{"compound": "NiPdAu4Sn8", "space_group": "C2/m", "method": "DFT-r2SCAN", "mean bond length at the Pd site for 8-fold coordination [Å]": 2.792, "mean bond length at the Ni site for 8-fold coordination [Å]": 2.693}
{"compound": "La2Pt2NiPd7", "space_group": "C2/m", "method": "DFT-r2SCAN", "mean bond length at the Pd site for 8-fold coordination [Å]": 2.735, "mean bond length at the Ni site for 8-fold coordination [Å]": 2.611}